Simulation summary

compound; space group; functional; average DOS within approximately ±0.4 eV of the Fermi level [states/eV per atom]
In8GaSn6; R-3, #148; HSE; 0.402